Crystal & Space group & Case & Functional & Remark & Result \\
\hline
Pb₄HgS₃Se₂ & R3m, #160 & - & PBEsol & - & ΔH_f -0.45 eV per atom \\
RbCaH₂F & P4/mmm, #123 & - & WC & - & harmonic mean of the directional hole effective masses 0.818 m0 \\
CuZnGaSe3 & Cm & - & PBEsol & without LO-TO splitting & highest Γ-point phonon frequency 259 cm^-1 \\
Hf3Sc2Zn & P4/mmm & - & r2SCAN & without LO-TO splitting & highest Γ-point phonon frequency 186 cm^-1 \\
Mg₆In₂N & Fm3̄m, #225 & - & WC & - & average DOS within approximately ±0.2 eV of the Fermi level 0.453 states/eV per atom \\
Ge₅C & P6̄m2, #187 & on the lattice of Si5C & LDA & - & average DOS within approximately ±0.4 eV of the Fermi level 0.150 states/eV per atom \\
LaPtGe₂Si & I4mm, #107 & - & OFR2 & - & average DOS within approximately ±0.2 eV of the Fermi level 0.268 states/eV per atom \\
RbAg₂RhF₆ & R3̄, #148 & +1.6% biaxial strain in the (11-20) plane, other dimensions held & PBEsol & - & lowest q = 0 optical phonon frequency ν_opt (minus sign if imaginary) 56.21 cm^-1; direction-averaged optical dielectric constant 3.146; polarization-averaged long-wavelength refractive index 1.774 \\